First-principles data

crystal  case  method  remark  result
bilayer of GaSe-type Ga2SSe (Se-Ga-Ga-S from the bottom) on GaS sliding from AbbA BccB to AbbA CaaC stacking  stacking sequence read from the bottom up, capital letters denote anions, lattice-matched by strain  r2SCAN+rVV10  not checked against measurements  in-plane lattice parameter a 3.618 Å; biaxial strain in the GaS layer 1.18 %; biaxial strain of the GaSe-type Ga2SSe (Se-Ga-Ga-S from the bottom) layer -1.25 %; magnitude of the electrostatic potential step across a lone GaSe-type Ga2SSe layer on this lattice 0.214 V; change in the electrostatic potential offset (upper vacuum plateau minus lower) 26.0 mV; half the magnitude of the change in 2D out-of-plane polarization on switching 0.115 pC/m
bilayer of H-WSeTe (Se-W-Te from the bottom) sliding from AbA BaB to AbA CbC stacking  registry given bottom first, anions in caps  LDA  not checked against measurements  a (constrained to the monolayer lattice constant aML) 3.363 Å; change in the electrostatic potential offset (upper vacuum plateau minus lower) -53.1 mV; half the magnitude of the change in 2D out-of-plane polarization on switching 0.235 pC/m; activation barrier Ea for lateral sliding from the AbA BaB stacking order 50.55 meV per unit cell; activation energy per unit area for sliding away from the AbA BaB registry 5.162 meV/Å²; sliding energy barrier from AbA CbC stacking 1.27 meV per unit cell